Simulation summary

r2SCAN+rVV10 run on TlSe-type thallium indium ditelluride finished: principal component of the electric field gradient at the tellurium site = -28.1 ×10²¹ V/m², Te quadrupolar asymmetry parameter η_Q = 0.46
r2SCAN run on YCrB4 (Pbam) finished: principal component of the electric field gradient at the yttrium site = -2.71 ×10²¹ V/m², Y quadrupolar asymmetry parameter η_Q = 0.79, principal component of the electric field gradient at the chromium site = 2.39 ×10²¹ V/m², Cr quadrupolar asymmetry parameter η_Q = 0.57, Cr quadrupolar coupling constant C_Q (absolute value) = 8.66 MHz, Cr NQR frequency ν_NQR (highest line) = 4.55 MHz
r2SCAN run on Ca6InGa (I4/mmm) finished: principal component of the electric field gradient at the indium site = -2.86 ×10²¹ V/m², In quadrupolar asymmetry parameter η_Q = 0.00, In quadrupolar coupling constant C_Q (absolute value) = 53.5 MHz, In NQR frequency ν_NQR (highest line) = 8.91 MHz, principal component of the electric field gradient at the gallium site = -2.22 ×10²¹ V/m², Ga quadrupolar asymmetry parameter η_Q = 0.00
r2SCAN+rVV10 run on Y4SnTe2S (Imma, no. 74) finished: principal component of the electric field gradient at the tin site = -0.72 ×10²¹ V/m², Sn quadrupolar asymmetry parameter η_Q = 0.72, principal component of the electric field gradient at the sulfur site = 1.15 ×10²¹ V/m², S quadrupolar asymmetry parameter η_Q = 0.45, S quadrupolar coupling constant C_Q (absolute value) = 1.94 MHz, S NQR frequency ν_NQR (highest line) = 1.00 MHz